Computed values

HSE03 predicts that Fe3GaSi2 (P6/mmm) (-1.6% biaxial strain in the (0001) plane) has a density of electronic states g(E) within roughly 0.4 eV on either side of the Fermi level of 0.280 states/eV per atom, a largest atomic spin magnetic moment of 2.553 μB, a total energy per atom referenced to zero strain of 7.731 meV/atom and a direction-averaged in-plane stress σip (positive for tension) of -5.744 GPa.
PBEsol gives Cu3Ni (C2/m) a density of electronic states g(E) within roughly 0.4 eV on either side of the Fermi level of 0.591 states/eV per atom and a largest atomic spin magnetic moment of 0.000 μB.
r2SCAN+rVV10 gives BiCu2Ag2Sb (P-4m2) a density of electronic states g(E) within roughly 0.4 eV on either side of the Fermi level of 0.357 states/eV per atom.
r2SCAN+rVV10 gives ReAl5 (Amm2) a density of electronic states g(E) within roughly 0.4 eV on either side of the Fermi level of 0.197 states/eV per atom.